Simulation summary

ordered SrLuCuSe0.5S2.5 in No. 8 by PBEsol → bulk modulus B0 63 GPa
Ga3CuPd2Mg3 in No. 189 by PBEsol → bulk modulus B0 93 GPa